DFT results

r²SCAN predicts that tetragonal SrPt₂Si₂ (I4/mmm) has an average volume per atom of 19 Å3/atom.
r²SCAN gives monoclinic Mn₅F₁₂ (C2/m) a magnetization M of 0.0 μ_B/atom.
r²SCAN predicts that orthorhombic Ag₂HgSF₂ (Cmcm) has a heat of formation of -0.9 eV/atom.
HSEsol predicts that K2TeCl6 (P21/c) has a magnetization M of 0.0 μ_B/atom.